First-principles data

potassium rubidium indium fluoride (KRb2InF4) [Pm, no. 6] / r2SCAN meta-GGA / ΔHf: -2.62 eV/atom
Ca2ICl3 [Cm] / DFT-LDA / atomic volume: 29.3 Å^3/atom
ordered Mg0.5Cd0.5S [R3m, no. 160], (0001) plane strained biaxially by +0.75% / GLLB-SC / calculated energy gap: 3.56 eV
titanium aluminum tin carbide (Ti4AlSnC2) [P-6m2, no. 187] / DFT (PBEsol) / ρab (phonon-limited, 300 K): 11.92 micro-ohm cm / 300 K lattice-scattering resistivity along c: 27.73 micro-ohm cm / electron-phonon coupling constant λ: 0.187 / electronic mean free path at T = 300 K: 12.31 nm
TiTaMoIr [F-43m] / PBEsol+DMFT / largest lasting magnetic moment of any d shell in the paramagnetic regime: 0.021 μ_B / maximum short-time (τ = 0) d-shell moment: 1.667 μ_B / quasiparticle mass renormalization: 1.059
Ge3Se4O2 [P1, no. 1], (010) plane strained biaxially by +2.4% / DFT-LDA / calculated energy gap: 1.08 eV
AgAlTe2 [I-42d], at 2 GPa / PBEsol+D3(BJ) / calculated energy gap: 1.21 eV; vs measured: AgAlTe2 (I-42d) at ambient pressure: band gap 2.27 eV
rubidium chromium bromide (Rb2CrBr4) [I4/mmm, no. 139] / DFT-LDA / DOS within ~0.2 eV of EF: 0.136 states/eV per atom / spin polarization around the Fermi energy: 100 % / maximum local spin moment: 3.507 μ_B
Li4Cl3Br [Pm-3m], +1.2% biaxial strain in the (001) plane / HSE06 hybrid DFT / atomic volume: 18.0 Å^3/atom
TiVW2N4 [Pmm2] / DFT (PBEsol) / ΘD (elastic): 704.9 K
AlNO4 [I-4, no. 82] / DFT (PBEsol) (remark: without LO-TO splitting) / highest optical phonon frequency at Γ: 941 cm-1
silver tin bromide (AgSn2Br5) [C2/c, no. 15] / DFT (PBEsol) / atomic volume: 27.7 Å^3/atom
lithium copper indium telluride (LiCuIn2Te4) [I-42m, no. 121] / B3LYP / calculated energy gap: 1.32 eV
GeSn [Pmna] / r2SCAN meta-GGA (remark: without LO-TO splitting) / highest optical phonon frequency at Γ: 264 cm-1
Hg5SSe2Te2 [R3m, no. 160] / Stillinger-Weber (force field) / lowest Γ-point phonon frequency excluding acoustic modes (imaginary reported as negative): 23.59 cm-1
Ba2H2AtCl [P4mm, no. 99] / DFT (PBEsol) / atomic volume: 26.9 Å^3/atom
HfZr4S3Se7 [P3m1, no. 156] / SevenNet-l3i5+D3(BJ) (machine-learned potential) / lowest Γ-point phonon frequency excluding acoustic modes (imaginary reported as negative): 15.21 cm-1
moganite (silicon(IV) oxide), (100) plane strained biaxially by -1.5% / non-SCC DFTB (tight binding) / energy difference ΔE with respect to the unstrained lattice: 0.622 meV per atom / average in-plane stress (tensile positive): -0.546 GPa
Nb5Ga [P2/m], +0.75% uniaxial strain along [100] / r2SCAN meta-GGA (remark: without LO-TO splitting) / highest optical phonon frequency at Γ: 239 cm-1
WIn2SbO8 [Cmmm, no. 65] / DFT (PBEsol) / atomic volume: 12.4 Å^3/atom
Nb2S [P4/nmm] / GFN1-xTB (tight binding) / lowest Γ-point phonon frequency excluding acoustic modes (imaginary reported as negative): 53.23 cm-1
Sc4Se3Te3 [Cm] / HSE06+D3 / crystal density: 4.919 g/cm^3 / nearest-neighbor distance averaged over all atoms: 2.754 angstrom / cell length a: 20.05 angstrom / lattice parameter b: 3.959 angstrom / c-axis lattice parameter: 6.846 angstrom / conventional unit-cell parameter β: 96.64 degrees
YZrAl intermetallic [P4/nmm, no. 129] / OFR2 / atomic volume: 24.4 Å^3/atom
tin silicide (SnSi5) [P3m1, no. 156] / DFT (PBEsol) / ΔHf: 0.10 eV/atom